DFT results

| Crystal | Space group | Case | Functional | Result | experiment |
|---|---|---|---|---|---|
| ullmannite-type IrSbSe | P213 | Bi substituting for Sb, 1 in 8 | GW (G₀W₀@r2SCAN) | calculated largest gap near E$_F$ 1.550 eV; calculated gap between the highest occupied and lowest unoccupied levels 1.550 eV | - |
| AgAlTe2 | I-42d | - | GW (G₀W₀@r2SCAN) | calculated largest gap near E$_F$ 2.059 eV; calculated gap between the highest occupied and lowest unoccupied levels 2.059 eV | band gap 2.2 eV (chalcopyrite) |
| W2S3Te | - | V substituting for W (next to 5 S and 1 Te) in a sheet, 1 in 12 | HISS | calculated largest gap near E$_F$ 0.770 eV; calculated gap between the highest occupied and lowest unoccupied levels 0.662 eV; total spin moment m$_s$ of the cell 1 μ_B; largest local spin magnetic moment μ$_{spin}$ 1.464 μ_B | - |
| AcCd$_2$BiO$_6$ | R3 | nitrogen at the oxygen position (NO) (site 1 of 2), 1 in 18 | r2SCAN+D3(BJ) | calculated largest gap near E$_F$ 1.575 eV; calculated gap between the highest occupied and lowest unoccupied levels 0.956 eV | - |